First-principles data

r2SCAN+rVV10 predicts that Bi6GeSe10 [R-3m] (remark: has imaginary modes; without LO-TO splitting) has a highest zone-center phonon frequency of 185 cm⁻¹. DFT (r2SCAN) predicts that the 193Ir Mössbauer spectrum of Ba4IrAg [C2/c] has a quadrupole splitting (Ir) of 0.99 mm/s, a field gradient Vzz (Ir) of 6.27 ×10²¹ V/m² and a field gradient's asymmetry (Ir) of 0.41. r2SCAN+rVV10 gives Bi(0001) on a SrO(001) substrate a spacing of 3.11 Å. DFT (r2SCAN) gives RbPaIrO6 [Imma] a quadrupole coupling size (Ir) of 225 MHz and a highest NQR line (Ir) of 113 MHz. r2SCAN+SOC predicts that VCu2Au3 [P4/mmm] has an orbital moments (spins along c, V) of -0.003 μB and an orbital moments (spins along a, V) of 0.007 μB. r2SCAN with HSE06's shift gives amorphous Se-Ga-S (9 at.% Ga and 9 at.% S, balance Se) a theoretical Tauc gap of 1.490 eV. r2SCAN+SOC predicts that V2Pd8Ag [C2/m] has an orbital moments (spins along [−0.14 0 1], V) of 0.030 μB and an orbital moments (spins along [0.82 0 1], V) of 0.021 μB. r2SCAN with HSE06 band edges predicts that a Mn substitutional on Zr in Zr7Ba2O16 [R-3] (3a site at x = 0, y = 0, z = 0, growth conditions giving the lowest defect formation energy) has a formation energy with Fermi level in mid gap of 1.43 eV. DFT (r2SCAN) gives a random alloy of CuB0.25Fe0.75S2 [I-42d] a net spin moment of 0.00 μB/atom. r2SCAN+rVV10 gives Ti3InN(110) (Pm-3m) on LaSb5O12(10-14) (R-3m) an interface dipole of -1.90 eV. r2SCAN with HSE06 band edges gives a N substitutional on O in La2BaO4 [Fd-3m] (at the defect's most favorable μ limit) a formation energy with Fermi level at valence band top (charge 0) of 1.76 eV and a formation energy with Fermi level at valence band top (charge -1) of 3.98 eV. r2SCAN+SOC predicts that MnCu2Al3 [P4/mmm] has a magnetic anisotropy constant of 0.22 MJ/m³, a magnetic anisotropy energy of 0.11 meV per magnetic atom, a magnetic anisotropy field of 1.3 T, a magnetic hardness parameter of 1.23 and a bound on the energy product of 37 kJ/m³. r2SCAN+SOC predicts that CrMn2F6 [P42/mnm] has an orbital moments (spins along c, Mn) of 0.002 μB, an orbital moments (spins along a, Mn) of 0.002 μB and an orbital moments (spins along a, Cr) of -0.017 μB. r2SCAN+SOC predicts that Sn2Ga3Fe5 [Cmcm] has a magnetic anisotropy energy of 0.049 meV per magnetic atom and a magnetic anisotropy field of 0.72 T. DFT (r2SCAN) predicts that La2Ba [I4/mmm] has a field gradient Vzz (Ba) of -8.62 ×10²¹ V/m², a field gradient's asymmetry (Ba) of 0.24, a quadrupole coupling size (Ba) of 49.2 MHz, a highest NQR line (Ba) of 24.8 MHz, a field gradient Vzz (La) of -2.30 ×10²¹ V/m² and a field gradient's asymmetry (La) of 0.68. HSE06+SOC gives hole carriers in Cu2CaF8 [I422] (remark: The holes are so heavy that they may hop rather than move in bands, which the calculation assumes) a Seebeck coefficient at 600 K (doping 1e+20 per cm³) of 452 μV/K and a Seebeck coefficient at 600 K (doping 1e+21 per cm³) of 258 μV/K. r2SCAN+SOC predicts that Co2MnLa [R-3m] has a magnetic anisotropy constant of 1.46 MJ/m³ and a magnetic anisotropy energy of 0.24 meV per magnetic atom. r2SCAN+U+rVV10 predicts that RbAg2MnBr8 [P-1] has a net magnetic moment of 0.00 μB per atom. DFT (r2SCAN) predicts that the 197Au Mössbauer resonance in Sn4AuPd5 [Immm] has a quadrupole splitting (Au) of -0.67 mm/s, a field gradient Vzz (Au) of -6.24 ×10²¹ V/m² and a field gradient's asymmetry (Au) of 0.33. hybrid DFT (HSE06) predicts that Cl as an interstitial at the interface of NiSi2(111) on Si(111), type B (1.95×10¹⁴ per cm²) (remark: another sort of site lies lower; an idealized interface; the same calculation in r2SCAN failed its lab check) has an energy relative to the main interface site (as an interstitial, in the interior of Si) of 0.95 eV, an energy relative to the main interface site (as an interstitial, in the interface) of 0.00 eV, an energy relative to the main interface site (in place of Si, in the first atomic layer of NiSi2) of -0.26 eV and an energy relative to the main interface site (as an interstitial, in the interior of NiSi2) of 3.49 eV. DFT (r2SCAN) gives ZnCaO2 [Pna21] a hole polaron mass of 28 m_e. r2SCAN+SOC gives MnHfB4 [P6/mmm] a magnetic anisotropy constant of -0.94 MJ/m³ and a magnetic anisotropy energy of -0.31 meV per magnetic atom. DFT (r2SCAN) gives AlTiIr2 [I4/mmm] a field gradient Vzz (Ir) of 12.5 ×10²¹ V/m², a field gradient's asymmetry (Ir) of 0.00, a quadrupole coupling size (Ir) of 247 MHz and a highest NQR line (Ir) of 123 MHz. r2SCAN+SOC predicts that PtNi14V [P4/mmm] has an orbital moments (spins along c, Pt) of 0.066 μB and an orbital moments (spins along [110], Pt) of 0.093 μB. DFT (r2SCAN) gives LaBi6O20P4 [P-1] a volume of 13.9 Å³ per atom. r2SCAN shifted to the HSE06 gap gives AgAs2O6 [C2/m] a direct absorption at 589 nm of 5.0 per μm. HSE06+SOC predicts that electrons in the conduction band of half-Heusler SnCoV has a Seebeck coefficient at 300 K (doping 1e+18 per cm³) of -631 μV/K, a Seebeck coefficient at 300 K (doping 1e+19 per cm³) of -433 μV/K, a Seebeck coefficient at 300 K (doping 1e+20 per cm³) of -239 μV/K and a Seebeck coefficient at 300 K (doping 1e+21 per cm³) of -84 μV/K. r2SCAN+rVV10 shifted to the HSE06 gap gives Pb2Cu2Cl7 [C2/m] a refractive index at 589 nm of 1.32. r2SCAN+SOC gives ZrTa2Mn3 [P4/mmm] a magnetic anisotropy constant of -0.12 MJ/m³ and a magnetic anisotropy energy of -0.022 meV per magnetic atom. DFT (r2SCAN) predicts that Pt3Ge2 [Pnma] has a colour CIELAB (b*) of 3. DFT (r2SCAN) gives IrCa5 [Pnma] a field gradient Vzz (Ir) of 5.85 ×10²¹ V/m², a field gradient's asymmetry (Ir) of 0.17, a quadrupole coupling size (Ir) of 115 MHz and a highest NQR line (Ir) of 57.9 MHz. r2SCAN with HSE06 band edges gives a Co substitutional on Zr in tetragonal ZrO2 (at the defect's most favorable μ limit) (remark: further charges may be stable) a formation energy with Fermi level at valence band top (charge +3) of -1.95 eV, a formation energy with Fermi level at valence band top (charge +2) of -0.38 eV and a formation energy with Fermi level at valence band top (charge +1) of 1.20 eV.